ThRhGa (P-62m) was studied in r2SCAN, where its total magnetic moment per atom equals 0.00 μB per atom.

Within r2SCAN, Ba2MgIn3 (Cm) is found to have a clean-limit London penetration depth (r2SCAN, with any spin-orbit correction) of 87 nm, a clean-limit coherence length (r2SCAN, with any SOC correction) of 3849 nm, a λ⟨ω²⟩ of 51.8 meV² and an Allen-Dynes logarithmic average frequency ωln (r2SCAN, any SOC correction included) of 9.3 meV.

The (001) surface of ThOs2Ge2 (I4/mmm) was studied in r2SCAN+rVV10, where its workfunction equals 2.88 eV.

Within Boltzmann equation in r2SCAN, with In's mass set to 45, In2TiO5 (Pnma) (temperature: 300, grain: 20, mass of: In, mass: 45.0) is found to have an orientationally averaged lattice thermal conductivity κ_lat with boundary scattering in 20 nm grains and the mass of one element changed (r²SCAN-BTE, T = 300 K) of 3.18 W/mK.

Ti3Mo2Si3 (Amm2) was studied in r2SCAN (remark: the magnetic order is undecided), where its maximum magnetic moment on an individual atom equals 0.13 μB, its μ0M equals 0.04 T and its spin polarization ratio at the Fermi energy (absolute value) equals 3 %.

Within r2SCAN, with a whole hole, La2Cu2O5 (Pbam) is found to have a σ_abs at the first O K-edge XAS peak (FCH) of 0.327 Mb, a position of the first O K-edge XANES peak (full core hole) of 529.7 eV, a position of the first maximum in the first derivative of the full-core-hole O K-edge XAS spectrum of 529.0 eV and a position of the oxygen K-edge absorption maximum in the full core-hole (FCH) approximation of 535.4 eV.

Cs12Rb (Im-3) was studied in r2SCAN, where its E_f equals 0.02 eV atom⁻¹.

Within r2SCAN, Li2GeTe3 (Cmc21) is found to have a total magnetic moment per atom of 0.00 μB per atom.